CuAu-ordered GaAs₀.₅P₀.₅ was studied in HSE06 + SOC, where its Seebeck coefficient at zero doping and T = 900 K equals -162 μV/K.